| crystal | system | functional | remark | result |
|---|---|---|---|---|
| gaseous Hf(CH3O)3(OH) | - | ωB97X-D3(BJ) | - | dipole moment 0.03 D |
| gaseous Ta(NH2NH)(CH3O)4 | - | ωB97X-D3(BJ) | - | dipole moment 2.35 D |
| gaseous Ti(OH)I3 | - | ωB97X-D3(BJ) | a structure keeps a stray imaginary mode | dipole moment 2.57 D |
| gaseous Pt(CH3)2CpF | - | ωB97X-D3(BJ) | - | dipole moment 4.74 D |
| gaseous Ga(CH3N(CH3)NH)(CH3)2 | - | ωB97X-D3(BJ) | - | dipole moment 0.69 D |
| gaseous MoH(N(SiH3)2)(MeCp)(CO)(NO) | - | ωB97X-D3(BJ) | - | dipole moment 4.49 D |
| gaseous Hf(CH3CH2O)(CH3O)3 | - | ωB97X-D3(BJ) | - | dipole moment 0.55 D |
| gaseous Pt(N(CH3)2)(CH3)(CO)2 | - | ωB97X-D3(BJ) | - | dipole moment 1.31 D |
| gaseous RhH(CH3O)(acac)(cod) | acac: acetylacetonate, cod: 1,5-cyclooctadiene | ωB97X-D3(BJ) | a species has a lower, rearranged form | dipole moment 4.06 D |
| gaseous VCp(OH) | name: (cyclopentadienyl)(hydroxo)vanadium | ωB97M-V without VV10//ωB97X-D3(BJ) | - | dipole moment 0.12 D |
| gaseous Pt(CH3)2F4 | - | ωB97X-D3(BJ) | - | dipole moment 2.07 D |
| gaseous Co(Si(OH)3)Cp | - | ωB97X-D3(BJ) | a ground state's spin is unsure | dipole moment 2.00 D |
| gaseous Ru(NH2NH)(MeCp) | - | ωB97X-D3(BJ) | - | dipole moment 2.57 D |
| gaseous Ti(NH2)4 | - | ωB97X-D3(BJ) | - | dipole moment 0.00 D |
| gaseous InC12H33OSi3, the monomer of In2(C4H11OSi)2(CH2SiMe3)4 (C4H11OSi has SMILES C[Si](C)(C)C[O-], CH2SiMe3 has SMILES C[Si](C)(C)[CH2-]) | from the solid, SG P-1, 2 formula units in the primitive cell, packing transferred from the Ga analogue (hypothetical) | rev-vdW-DF2 | - | dipole moment 2.38 D; lowest harmonic wavenumber 26 cm-1 |
| gaseous triplet RuH2(O)(PF3)3 | - | ωB97X-D3(BJ) | a species has a lower, rearranged form; a species is a high-lying triplet, not what would really form | dipole moment 1.31 D |
| gaseous MgCp(OtBu) | name: (tert-butoxo)(cyclopentadienyl)magnesium | ωB97M-V without VV10//ωB97X-D3(BJ) | - | dipole moment 1.26 D |
| gaseous C8H24B2N2 (SMILES CC(C)(C)[NH+]1[BH2-][NH+](C(C)(C)C)[BH2-]1) | from the crystal with space group Pbca, 4 formula units per primitive cell | rev-vdW-DF2 | - | dipole moment 0.94 D; lowest harmonic wavenumber 39 cm-1; mean B-N bond length 1.607 Å |
| gaseous Sn(OOH)Cl3 | - | ωB97X-D3(BJ) | - | dipole moment 1.40 D |
| gaseous Al(CH3S)Cl2 | - | ωB97X-D3(BJ) | - | dipole moment 2.02 D |
| gaseous Ru(OSi(OSiH3)3)Cp(CO)2 | - | ωB97X-D3(BJ) | - | dipole moment 5.87 D |
| gaseous V(iPr-amd)(C5Me5)Cl | from the solid, SG P21/c, 4 formula units in the primitive cell | rev-vdW-DF2 | - | dipole moment 3.68 D; mean V-Cl bond length 2.272 Å; mean V-N bond length 2.041 Å; mean V-C bond length 2.305 Å |